Computed values

compound & space group & functional & remark & highest zone-center phonon [cm-1] \\
\hline
Ni4HCl & P2/m & PET-OMat-S (machine-learned potential) & without LO-TO splitting & 839 \\